Computed values

compound, symmetry, case, functional, remark, result, expt.
VMo2TaS8, P-6m2, -, PBEsol+DMFT, -, long-time d-shell moment in the paramagnet (maximum over sites) 0.565 Bohr magnetons; instantaneous d-shell moment (maximum over sites) 1.843 Bohr magnetons, -
orthorhombic Al6Ni5Pt, "Cmmm, orthorhombic", "(010) surface plane, 18.5 Å thick film", r2SCAN+rVV10, -, surface formation energy 1.99 J m⁻², -
tetragonal SnIn2AgSr, "I4mm, tetragonal", "(100) surface plane, 4.6 Å thick film", DFT-r2SCAN, -, surface formation energy 0.67 J m⁻², -
cubic PdZrBa2O6, "Fm-3m, cubic", "vanadium on the Zr site, substitution level 1/4", SCAN+rVV10, doubtful, total spin moment m_s of the cell 0.407 Bohr magnetons; largest single-site spin moment (m_max) 0.121 Bohr magnetons, -
ZrTaNbMoS8, Pmm2, -, vdW-DF-C09, doubtful: it includes the strain energy of another functional's geometry, ΔH_f -1.41 eV/atom, -
tetragonal In2Pd9Sb, "P4/mmm, tetragonal", "neutral In-on-Pd antisite defect (In_Pd) (site 4 of 4), 24 atoms/cell", DFT-r2SCAN, -, DOS near E_F (about ±0.4 eV) 0.312 states/eV per atom, -
TiCo2Al2, -, "(100) film, about 11 Å thick", DFT-PBEsol, -, net magnetic moment μ 0.24 μB per atom, -
LiNbO3-type TiMgO3, -, "Ge on the Mg site (Ge_Mg), substitution level 1/8", DD-RSH-CAM, -, calculated largest eigenvalue gap in the neighborhood of the Fermi level 3.632 eV; calculated HOMO-LUMO gap 3.632 eV, undoped TiMgO3 (R-3): band gap 3.7 eV (298 K)